Simulation summary

Pd3Mo (space group R-3m), +6.75% shear strain between [1-100] and [11-20] | EAM (force field) | lowest q = 0 optical phonon frequency ν_opt (minus sign if imaginary): 50.78 1/cm
Ni2Au2AsP (space group P4mm) | MS-PBEl (remark: doubtful: it includes the strain energy of another functional's geometry) | heat of formation: -0.04 eV per atom
Cu3AgIr (space group Cm) | PET-OMat-S (machine-learned potential) | highest phonon frequency at q = 0 for the cell used in the calculation: 248.0 1/cm
HgNa2Cs2As2 (space group R-3m) | DFT (PBEsol) (remark: doubtful: two programs disagree under PBEsol) | ν_VRH: 0.364 | S-wave velocity of the polycrystalline material: 1.022 km/s | Debye temperature ΘD from the average sound velocity: 102.7 K
PtTaSe3Te (space group Cm), -2.4% biaxial strain in the (100) plane | vdW-DF-cx (remark: doubtful: the average over energy may be far from the value at the Fermi level itself, and can even change the other way) | average DOS within approximately ±0.2 eV of the Fermi level: 0.583 states/eV per atom
Be2ZnMgSe4 (space group I-4) | DD-RSH-CAM | calculated energy band gap: 4.09 eV
Al2NbMo (space group P4/mmm) | PBEsol+DMFT | long-time d-shell moment in the paramagnet (maximum over sites): 0.151 μ_B | largest unscreened (instantaneous) d-shell local moment: 1.740 μ_B | quasiparticle mass enhancement factor m*/mb: 1.125
InNa2SbI6 (space group R3) | r2SCAN meta-GGA (remark: without LO-TO splitting) | highest optical phonon frequency at Γ: 145 1/cm
Ir5Re (space group Cmmm), +3% biaxial strain in the (001) plane | HSE06 hybrid DFT | volume: 14.6 Å³ per atom
CoZn3N (space group P4/mmm) | SCAN+rVV10 | average DOS within approximately ±0.2 eV of the Fermi level: 0.255 states/eV per atom | spin polarization near the Fermi level: -14.41 % | largest single-site spin moment (m_max): 0.845 μ_B
Al2In3N4As (space group R3m), -2% biaxial strain in the (10-10) plane | DFT (PBEsol) (remark: without LO-TO splitting) | highest optical phonon frequency at Γ: 738 1/cm
Sr2CaSnTe2Se2 (space group P2/m), +1.2% shear strain between [001] and [010] | MACE-MPA-0 (machine-learned potential) | E_strained − E_unstrained: 0.341 meV/atom | τ: 0.279 GPa
ScSbO4 (space group P21/c) | mTASK | electron effective mass m*: 0.53 m_e
Zn2Be2TeS3 (space group Cm) | DFT (PBEsol) | speed of sound (longitudinal, polycrystalline): 5.591 km/s | S-wave velocity of the polycrystalline material: 3.143 km/s | Debye temperature ΘD from the average sound velocity: 394.3 K
La2O2Te (lanthanum oxytelluride) (space group I4/mmm), +2.25% uniaxial strain along [110] | r2SCAN meta-GGA | avg. transverse strain εT: -0.558 %
AlGa4ScAs6 (space group P3m1) | r2SCAN meta-GGA | calculated minimum vertical band gap: 1.213 eV
molybdic oxide-II (space group P21/m), +3% biaxial strain in the (001) plane | r²SCAN+rVV10 | E_strained − E_unstrained: 13.83 meV/atom | average in-plane normal stress (+ tensile, − compressive): 5.602 GPa
Cu2BeMgF8 (space group P-1) | SevenNet-l3i5 (machine-learned potential) | G_VRH: 35.39 GPa | isotropic Young's modulus in the Voigt–Reuss–Hill (VRH) scheme: 92.50 GPa | highest phonon frequency at q = 0 for the cell used in the calculation: 551.7 1/cm | ν_VRH: 0.307 | speed of sound (longitudinal, polycrystalline): 5.591 km/s | S-wave velocity of the polycrystalline material: 2.952 km/s
CuSrGe (space group P63/mmc), +1.6% biaxial strain in the (11-20) plane, other dimensions held | HSE06 hybrid DFT (remark: without LO-TO splitting) | highest optical phonon frequency at Γ: 204 1/cm
Sn3Ni2 (space group P-3m1) | MACE-MPA-0 (machine-learned potential) | G_VRH: 9.70 GPa | isotropic Young's modulus in the Voigt–Reuss–Hill (VRH) scheme: 27.98 GPa | single-crystal elastic constant C11: 118.0 GPa | single-crystal elastic constant C12: 76.79 GPa | single-crystal elastic constant C13: 73.90 GPa | single-crystal elastic constant C33: 77.87 GPa
Sr2GeO4 (space group I4/mmm) | PET-MAD-S 1.6 (machine-learned potential) | volume: 13.0 Å³ per atom
Zn2SnCdTe4 (space group I-4) | HSE06 hybrid DFT | volume: 34.4 Å³ per atom
MgBeGe2P4 (space group I-4), -1.2% biaxial strain in the (001) plane | rSCAN | E_strained − E_unstrained: 2.379 meV/atom | average in-plane normal stress (+ tensile, − compressive): -1.609 GPa
CrV3 (space group Fm-3m) | r²SCAN+rVV10 | calculated energy band gap: 0.00 eV
ScYInGa (space group P4mm) | MACE-MPA-0 (machine-learned potential) | heat of formation: -0.52 eV per atom
TiVCo2Bi2 (space group P-4m2) | r2SCAN meta-GGA (remark: doubtful) | magnetization M: 0.17 μB/atom
Sn2ZnMgAs4 (space group I-4), +2% biaxial strain in the (100) plane | r2SCAN meta-GGA | lowest q = 0 optical phonon frequency ν_opt (minus sign if imaginary): 66.29 1/cm
MgGa2GeO6 (space group R3) | HSE06 hybrid DFT (remark: doubtful: it includes the strain energy of another functional's geometry) | heat of formation: -2.10 eV per atom
PdTaHfSb3 (space group I212121) | PET-MAD-S 1.6 (machine-learned potential) | compression modulus: 118 GPa
Ga4InSb5 (space group R3m), at 6 GPa | DFT (PBEsol) | volume: 27.0 Å³ per atom
InZnCu (space group F-43m) | r2SCAN meta-GGA (remark: without LO-TO splitting) | highest optical phonon frequency at Γ: 183 1/cm
Ge3Si3C2 (space group Pmm2), at 6 GPa | HSE12s (remark: without LO-TO splitting) | highest optical phonon frequency at Γ: 696 1/cm